Computed values

* diamond cubic silicon, complex of a substitutional gold impurity and a substitutional aluminum impurity, charge +1, spin 1/2, about Cs symmetry, nucleus: Si with 3 Si at 2.34 to 2.36 Å and 1 Au at 2.42 Å, with the most spin: PBEsol on HSE06 geometries net spin on the atom (in its Voronoi cell) 0.149 electrons